Calculated properties

At the r2SCAN+rVV10//rev-vdW-DF2 level, decomposition of SiH2Cl2* to SiH2Cl* + Cl* on Ru/Si-terminated RuSi(110) in the CsCl structure type, preloaded with 12.3 O/nm² (0.97 nm² cell) (remark: the same calculation in rev-vdW-DF2 missed its lab check on clean surfaces' barriers; the surface itself rearranges; it may split as it lands; the layer has a lower arrangement that the search missed; the layer rearranges into a higher form than its reference, and a lower one may exist; the search may have missed a lower arrangement of the layer; may include a further rebuilding of the surface; only an estimate, as no saddle converged) shows an activation energy (E_a) relative to the adsorbed reactant state of 1.95 eV.
According to rev-vdW-DF2, the reaction Ru(chd)(CO)2* → Ru(CO)2* + chd* on Al/Ru-terminated RuAl(110) (chd: 1,3-cyclohexadiene) (remark: this method missed its lab check; DFT didn't follow the whole path) has an activation energy (E_a) relative to the adsorbed reactant state of 1.17 eV.
According to RPBE//rev-vdW-DF2, *CHCCHCHCCH → *CHCCHCHCC + *H over Rh(100) has an activation energy (E_a) relative to the adsorbed reactant state of 0.81 eV and a transition-state energy relative to the gas-phase reactant of -3.92 eV.
According to optB88-vdW//rev-vdW-DF2, H elimination from adsorbed cyclo[CH2CH2CH2CH2CH2CH2] to cyclo[CH2CH2CH2CH2CH2CH]* and H* on the tetragonal MoSi2(110) surface terminated by both Mo and Si (remark: the same calculation in rev-vdW-DF2 missed its lab check) has an activation energy (E_a) relative to the adsorbed reactant state of 1.13 eV and a transition-state energy relative to the gas-phase reactant of 0.38 eV.
According to rev-vdW-DF2, C-N bond scission in adsorbed CN to give C* + N* on Ni/Si-terminated NiSi(111) (remark: this method missed its lab check) has an activation energy (E_a) relative to the adsorbed reactant state of 1.50 eV.
At the r2SCAN+rVV10//rev-vdW-DF2 level, (CH3)2NNH2(ads) → CH3N(CH2)NH2(ads) + H(ads) on Ru(0001) at a CH2CHCHCH2 precoverage of 2.0 nm⁻² (1.02 nm² cell) (remark: the same calculation in rev-vdW-DF2 missed its lab check on clean surfaces' barriers) shows an activation energy (E_a) relative to the adsorbed reactant state of 0.54 eV and a ΔE_TS relative to the clean surface (gas-phase reference for both) of 0.71 eV.
According to RPBE//rev-vdW-DF2, the reaction MoOCl4* → MoOCl3* + Cl* on Mo(321) precovered with 5.4 Si per nm² (1.11 nm² cell) (remark: it may split as it lands; further bonds break past the saddle) has an activation energy (E_a) relative to the adsorbed reactant state of 0.18 eV.
According to r2SCAN+rVV10//rev-vdW-DF2, CH3O* → CH3* + O* on the Al-terminated Ni2Al3(10-11) surface (remark: the same calculation in rev-vdW-DF2 missed its lab check) has an activation energy (E_a) relative to the adsorbed reactant state of 1.66 eV.
At the rev-vdW-DF2 level, CH3CH2CH3* → CH3CH2CH2* + H* on the Si-terminated Mo5Si3(110) surface (remark: this method missed its lab check) shows an activation energy (E_a) relative to the adsorbed reactant state of 1.02 eV and a transition-state energy relative to the gas-phase reactant of 0.69 eV.
At the RPBE//rev-vdW-DF2 level, the reaction NH3* → NH2* + H* on Ir(111) precovered with 7.8 Cl per nm² (1.03 nm² cell) (remark: the layer rearranges into a higher form than its reference, and a lower one may exist; the search may have missed a lower arrangement of the layer) shows an activation energy (E_a) relative to the adsorbed reactant state of 2.11 eV, an E_TS − E(separately adsorbed products) of 0.55 eV, a transition-state energy relative to the gas-phase reactant of 1.26 eV and a ΔE_TS relative to the clean surface (gas-phase reference for both) of 0.62 eV.
According to RPBE//rev-vdW-DF2, the decomposition of SiBrCl2* to SiCl2* and Br* on the Sc/Si-terminated (010) surface of ScSi indexed with c < a < b has an activation energy (E_a) relative to the adsorbed reactant state of 0.06 eV.
At the rev-vdW-DF2 level, the reaction Si2Cl6* → 2 SiCl3* on Co/Si-terminated CoSi(100) precovered with 1.3 iPr-amd per nm² (1.56 nm² cell, iPr-amd: N,N'-diisopropylacetamidinate) (remark: this method missed its lab check on clean surfaces' barriers; only an estimate, as no saddle converged) shows an activation energy (E_a) relative to the adsorbed reactant state of 0.46 eV and a transition-state energy relative to the gas-phase reactant of -0.90 eV.